Q: What does HSE06 (partly with r²SCAN force constants) + T-matrix and Boltzmann transport give for W_Ga in corundum-type gallia (charge +3, no free-carrier scattering, 1e20 defects/cm³, averaged over directions) (remark: the same calculation in r2SCAN missed its lab check on dopants that give free carriers)?
A: The lattice thermal conductivity at 300 K (with only the defect's mass change) is 12.8 W/(m K).

Task: estimate the rev-vdW-DF2 result for substitutional Pd at a top-layer Al site of the Al-terminated γ-TiAl(110) surface (indices of the four-atom cell) (remark: this method missed its lab check on pure metals).
Answer: substitution energy (Pd taken from solid Pd, Al returned to solid Al) -0.50 eV and segregation energy (from the like site 5.5 Å deep, negative if this site is favored) -0.14 eV

Q: What does rev-vdW-DF2 give for the band of the Si-O stretch of O bonded to three La and Si (mixed with the symmetric La-O stretch of O bonded to three La and Si; one mode per cell) at the reacting site after the step O-H* + SiMe3(NMe2) → O-SiMe3* + HNMe2 on hydroxylated hexagonal La₂O₃(0001) surface with 10.0 OH/nm² (1.2 nm² cell) (remark: such values missed their lab check in r2SCAN+rVV10; one of several forms of this termination; the product may have lower forms)?
A: The harmonic wavenumber is 914 cm-1.

Task: estimate the HSE06 on r²SCAN geometries result for the recoil ejection of GeCl from the surface of p(2×2)-reconstructed Ge(100) slab (initially adsorbate-free, tilted dimers) with HCl added at an areal density of 0.8 nm⁻² (kick along the outward normal to the group GeCl as a whole, which has 3 Ge-Ge bonds to the surface and whose Ge lies 2.04 Å below the highest atom, 1.28 nm² cell at 0 K) (remark: the same calculation in r2SCAN missed its lab check on differences between elements' cohesive energies).
Answer: frozen-atom removal energy (to take neutral GeCl far away with every atom frozen) 5.02 eV